cadmium cyanamide [R3̄m], Y substituting for Cd, in equilibrium with the phases into which the crystal would decompose by r²SCAN with HSE06 band edges → E_f(q = +1, EF = E_VBM) -1.51 eV, E_f(q = -1, EF = E_VBM) 4.78 eV
(100)-oriented CoGeS surface [P2₁/c], S termination above Co, from the bulk band edges by r2SCAN → ionization potential (IP) 5.3 eV
Ba₂NiRhSi₂ [P4̄m2] by r²SCAN+rVV10 → monolayer thickness between outermost atomic centers 5.78 Å, lattice strain on going from bulk to free-standing monolayer 0.2 %, interlayer spacing in the crystal 10.14 Å, closest atomic contact between neighboring layers 5.04 Å
(101)-oriented Ba₂Se₃Zn surface [Pnma], Ba termination above 2 Se and Se, from the bulk band edges by HSE06 → electron affinity (EA) 1.3 eV
(110)-oriented AsCdGeP surface [Cc], a half-occupied layer of As termination above Cd, from the bulk band edges by r2SCAN → ionization potential (IP) 4.5 eV
MgInAlTe4 [I-4], self-trapped electron by r²SCAN+rVV10 (remark: no self-trapped carrier was found) → EST 0.00 eV
(010)-oriented Ag₃F₈ surface [P2₁/c], F termination above Ag and F, from the bulk band edges by HSE06 → ionization potential (IP) 11.1 eV
magnesium niobate [Pbcn], native Nb interstitial by r²SCAN with HSE06 band edges → unpaired electron number in the q = +5 state 0.00, unpaired electron number in the q = +4 state 1, unpaired electron number in the q = +3 state 0.00, unpaired electron number in the q = +2 state 1, unpaired electron number in the q = +1 state 0.00, unpaired electron number in the q = 0 state 1